First-principles data

| Formula | Method | Remark | Bond dissociation energy (BDE) at 0 K [eV] |
|---|---|---|---|
| the gas-phase dissociation AlMe2(vinyl) → AlMe(vinyl) + CH3 | B2GP-PLYP-D3(BJ)//ωB97X-D3(BJ) | not checked against measurements | 3.47 |